Calculated properties

When H2 adsorbed on Al/Co-terminated CoAl(110) precovered with 6.6 H per nm² (0.91 nm² cell) is calculated with optB88-vdW//rev-vdW-DF2 (remark: the same calculation in rev-vdW-DF2 missed its lab check on clean surfaces; a stray imaginary mode, so a lower structure may lie near; an adsorbed state may be short-lived; only a state on top of the layer, and a chemisorbed one may have been missed), the adsorption energy (negative if bound) is -0.06 eV.
When grain boundary diffusion of O along the Σ5 (210)[001] symmetric tilt grain boundary in fcc Cu is calculated with r²SCAN (remark: this method missed its lab check), the energy of the substitutional O above the most stable state of O there is 0.25 eV and the energy of the interstitial O above the most stable state of O there is 0.00 eV.
When the recoil ejection of AlCl from the surface of rearranged form of amorphous Al2O3 with OH, then modified (OH replaced by Cl: 5.4 per nm²) (kick along the outward normal to the group fragment of 1 Al and 1 Cl as a whole with ligands that it shared with its neighbours, which has 3 Al-O and 1 Cl-Al bonds to the surface and whose Al lies 3.80 Å below the highest atom, 1.11 nm² cell at 0 K) is calculated with RPBE on r2SCAN geometries (remark: not checked against measurements; a learned potential made the glass), the frozen-atom removal energy (to take neutral fragment of 1 Al and 1 Cl far away with every atom frozen) is 10.20 eV.
When an O atom (bonded to 2 In and 2 Zn at 1.98 to 2.26 Å) in amorphous In-Zn oxide (In:Zn = 2:1) (defect-free, quenched sample 6) is calculated with r2SCAN with semicore states (remark: such values missed their lab check; a learned potential made the glass), the quadrupole coupling C_Q of ¹⁷O is -3.45 MHz.